First-principles data

DFT-PBEsol gives a W substitutional on Cr (W_Cr) in rhombohedral vanadium molybdenum chromium oxide VMo2CrO6 [R3] (on 1 of 4 sublattice sites) (remark: doubtful) a net spin moment of the cell of 0.177 μB and a largest spin moment on one atom of 0.072 μB.

DFT-PBEsol gives a neutral native O interstitial (O_i) in monoclinic potassium thorium oxide K4ThO4 [C2/m] (27-site supercell) a net spin moment of the cell of 2 μB and a largest spin moment on one atom of 0.549 μB.

hybrid DFT (HSE06) gives a Cu substitutional on Pd (CuPd) in hexagonal radium palladium oxide RaPdO3 [P6_3mc] (on 1 of 6 sublattice sites) a net spin moment of the cell of 1 μB and a largest spin moment on one atom of 0.441 μB.

r²SCANh predicts that a Bi substitutional on Te (BiTe) (site 2 of 3) in orthorhombic Zn3SeTe2 [Pmm2] (on 1 of 8 sublattice sites) (remark: doubtful) has a net spin moment of the cell of 0.500 μB and a largest spin moment on one atom of 0.135 μB.

DFT (r2SCAN) predicts that a neutral Co-on-In antisite defect (CoIn) in rhombohedral indium cobalt fluoride InCoF6 [R-3] (32-site supercell) has a net spin moment of the cell of 20 μB and a largest spin moment on one atom of 3.243 μB.

r²SCAN+rVV10 predicts that a neutral H vacancy (VH) (6-fold site) in tetragonal cesium magnesium hydride Cs2MgH4 [I4/mmm] (63-site supercell) has a net spin moment of the cell of 1 μB and a largest spin moment on one atom of 0.022 μB.

AM05 gives a Ta substitutional on Pb (TaPb) in B1 PbTe (on 1 of 16 sublattice sites) (remark: doubtful: the moment doesn't fit the electron count, so bands are partly filled on this k-mesh) a net spin moment of the cell of 2 μB and a largest spin moment on one atom of 1.554 μB.

TM predicts that an I substitutional on Br (IBr) in monoclinic H4CoO2Br2 [C2/m] (on 1 of 6 sublattice sites) has a net spin moment of the cell of 9 μB and a largest spin moment on one atom of 2.573 μB.

DFT-PBEsol predicts that a neutral Sr vacancy (VSr) in tetragonal SrGeN2 [I-42d] (32-site supercell) (remark: doubtful: the moment doesn't fit the electron count, so bands are partly filled on this k-mesh) has a net spin moment of the cell of 1.333 μB and a largest spin moment on one atom of 0.077 μB.

DFT (LDA) gives a Bi substitutional on S (BiS) in orthorhombic SiS2 [Ibam] (on 1 of 32 sublattice sites) (remark: doubtful: it relaxed to a cell whose proportions differ from the given one's by over 8%) a net spin moment of the cell of 1 μB and a largest spin moment on one atom of 0.757 μB.

DFT-PBEsol gives As substituting for O (site 2 of 2) in BeH2O2 [P212121] (1 in 16) a net spin moment of the cell of 1 μB.

DFT-PBEsol predicts that a K substitutional on Sr (KSr) in tetragonal strontium tin oxide Sr2SnO4 [P4_2/ncm] (on 1 of 8 sublattice sites) has a net spin moment of the cell of 1 μB and a largest spin moment on one atom of 0.122 μB.

TM predicts that a neutral B vacancy (VB) in monoclinic SrZnB2O5 [C2] (27-site supercell) has a net spin moment of the cell of 1 μB and a largest spin moment on one atom of 0.459 μB.

SOGGA predicts that Mg substituting for Au in Ba3Au2Zn2As4 [P-3m1] (1 in 6) (remark: doubtful) has a net spin moment of the cell of 0.334 μB and a largest spin moment on one atom of 0.007 μB.

DFT-PBEsol predicts that an Ag substitutional on Ru (AgRu) (site 5 of 5) in trigonal Ru5Co intermetallic [P-3m1] (doped with 2.5% silver) (remark: doubtful) has a net spin moment of the cell of 8.688 μB.

DFT (LDA) gives a neutral N vacancy (VN) (next to 2 Al and 2 B) in tetragonal AlBN2 [P-4m2] (32-site supercell) (remark: doubtful) a net spin moment of the cell of 0.500 μB and a largest spin moment on one atom of 0.045 μB.

LDA+U gives a Nb substitutional on U (NbU) in tetragonal sodium uranium oxide Na4UO5 [I4/m] (on 1 of 4 sublattice sites) a net spin moment of the cell of 0.981 μB and a largest spin moment on one atom of 0.162 μB.

DFT-PBEsol gives a Sb substitutional on Te (SbTe) (site 5 of 6) in trigonal magnesium cadmium telluride MgCd2Te3 [P3m1] (on 1 of 18 sublattice sites) (remark: doubtful) a net spin moment of the cell of 0.405 μB and a largest spin moment on one atom of 0.076 μB.

vdW-DF2 gives a Se substitutional on I (SeI) (1-fold site) in orthorhombic RbC2N2I3 [Pmmn] (on 1 of 12 sublattice sites) a net spin moment of the cell of 1.013 μB and a largest spin moment on one atom of 0.307 μB.

DFT (r2SCAN) predicts that a neutral Sc vacancy in ScInN2 [P-4m2] (32-atom cell) has a net spin moment of the cell of 3 μB and a largest spin moment on one atom of 0.593 μB.

MS-B86bl gives a neutral P vacancy (VP) (site 5 of 7) in triclinic Ga6Al2P7Sb [P1] (32-site supercell) (remark: doubtful: the moment doesn't fit the electron count, so bands are partly filled on this k-mesh) a net spin moment of the cell of 0.777 μB and a largest spin moment on one atom of 0.116 μB.

LDA+U gives a neutral Cd vacancy (VCd) (site 2 of 2) in monoclinic magnesium cadmium zinc oxide MgCd2Zn4O7 [Cm] (42-site supercell) (remark: doubtful: the moment doesn't fit the electron count, so bands are partly filled on this k-mesh) a net spin moment of the cell of 1.526 μB and a largest spin moment on one atom of 0.069 μB.

DFT-PBEsol predicts that Cl substituting for O (5-fold site) in Rb2Sb2Al2O7 [P-3m1] (1 in 14) has a net spin moment of the cell of 1 μB.

hybrid DFT (HSE06) predicts that a neutral Bi vacancy (VBi) (site 2 of 2) in rhombohedral titanium bismuth iron oxide TiBi2FeO6 [R3] (30-site supercell) has a net spin moment of the cell of 15 μB and a largest spin moment on one atom of 4.181 μB.

TASK predicts that a neutral O vacancy (VO) (site 3 of 4) in monoclinic MgCrP2O7 [C2] (33-site supercell) has a net spin moment of the cell of 12 μB and a largest spin moment on one atom of 3.881 μB.

DFT-PBEsol gives Sb substituting for Se (next to 1 Cd and 3 Zn) in Cd2Zn5S5Se2 [R3m] (12.5% Sb) (remark: doubtful: the moment doesn't fit the electron count, so bands are partly filled on this k-mesh) a net spin moment of the cell of 0.556 μB and a largest spin moment on one atom of 0.137 μB.

DFT-PBEsol gives an As substitutional on O (AsO) (site 4 of 5) in orthorhombic strontium tantalum oxide Sr2Ta2O7 [Cmcm] (on 1 of 28 sublattice sites) a net spin moment of the cell of 1 μB and a largest spin moment on one atom of 0.403 μB.

AM05 predicts that a Pb substitutional on Al (PbAl) in cubic strontium aluminum niobium oxide Sr2AlNbO6 [Fm-3m] (on 1 of 4 sublattice sites) (remark: doubtful) has a net spin moment of the cell of 0.327 μB and a largest spin moment on one atom of 0.093 μB.

DFT-PBEsol gives a neutral Ta vacancy (VTa) in tetragonal potassium tantalum nitride KTaN2 [I-42d] (32-site supercell) a net spin moment of the cell of 5 μB and a largest spin moment on one atom of 0.629 μB.

hybrid DFT (HSE06) gives a Sb substitutional on Se (SbSe) in rhombohedral Be3ZnS3Se [R3m] (on 1 of 4 sublattice sites) (remark: doubtful) a net spin moment of the cell of 0.000 μB and a largest spin moment on one atom of 0.000 μB.

r²SCAN+rVV10 gives a Bi substitutional on Mg (BiMg) in orthorhombic MgZn2Se2Te [Imm2] (on 1 of 5 sublattice sites) a net spin moment of the cell of 1 μB and a largest spin moment on one atom of 0.309 μB.

DFT-PBEsol predicts that Co substituting for Cu (site 1 of 2) in PtNiCu2 [I-4m2] (6.25% Co) (remark: doubtful) has a net spin moment of the cell of 4.77 μB.